| compound | symmetry | theory | remark | result |
|---|---|---|---|---|
| tetragonal Sr2Mn2OSe2F2 | #139 | vdW-DF2 | - | atomic volume 19.3 Å³/atom |
| tetragonal MgHfRh4Zn2 | #123 | DFT-HSE06 | doubtful: it includes the strain energy of another functional's geometry | formation energy -0.86 eV per atom |